Computed values

At the DFT (LDA) level, a neutral Cr vacancy defect (VCr) in a sheet of CrLiBr4 (36-atom supercell) shows an ionization potential of 6.54 eV.
At the HSEsol level, a thin film exposing the (110) face of Cu4RuY5 (approximately 7 Å thick, with Au on the outermost Cu sites) shows a density of states within about 0.2 eV of the Fermi level of 0.606 states/eV per atom.
According to SOGGA11, substitutional Mg on the Co site (MgCo) in Co2B (I4/mcm, #140) (1-in-16 replacement) has a density of states within about 0.4 eV of the Fermi level of 1.086 states/eV per atom, a spin polarisation near the Fermi level of -35.48 %, a net spin moment of the cell of 10.54 μB and a largest spin moment on one atom of 1.111 μB.
At the DFT (r2SCAN) level, a (110) slab of RhBa3 (Cmcm, #63) (12.2 Å thick) shows a work function of 2.33 eV.
At the r2SCAN+D3(BJ) level, a neutral Ga vacancy defect (VGa) (next to 1 In and 3 S) in ordered In0.25Ga0.75Se0.5S0.5 (P-3m1, #164) (48-atom supercell) (remark: doubtful) shows a net spin moment of the cell of 0.375 μB and a largest spin moment on one atom of 0.031 μB.
At the mBEEF level, a (100) slab of Ni2CoTiSi2 (P21/m, #11) (11.4 Å thick) shows a work function of 4.76 eV.
At the r2SCAN+SOC level, substitutional I on the Te site (ITe) (site 1 of 2) in Sn5Te6 (C2/m, #12) (1-in-18 replacement) shows a density of states within about 0.4 eV of the Fermi level of 0.439 states/eV per atom.
According to DFT-PBEsol, a (100) slab of CeTeCl (P4/nmm, #129) (6.6 Å thick) has a spin polarisation near the Fermi level of 99.29 % and a largest spin moment on one atom of 0.994 μB.
At the SevenNet-0 (machine-learned potential) level, Cu2GeS3 (Cmc21, #36) shows a volume of 18.8 Å³ per atom.
According to DFT-PBEsol, a neutral Ag-on-Zr antisite in ZrAg3S4 (P-43m) (32-atom cell, from the pure elements) has a formation energy of 6.36 eV.
According to DFT-PBEsol, SnPbZn2Te4 (P2/m, #10) has a density of states within about 0.4 eV of the Fermi level of 0.268 states/eV per atom, a shear modulus (Hill average) of 18.38 GPa, a Young's modulus (Hill average) of 49.44 GPa, a Poisson's ratio (Hill average) of 0.345, a longitudinal speed of sound in a polycrystal of 3.233 km/s and a transverse speed of sound in a polycrystal of 1.574 km/s.
According to HSE06+D3, a nanosheet of Bi2S2Te (R3m, #160) (layer count 1) has a calculated smallest direct gap of 1.790 eV.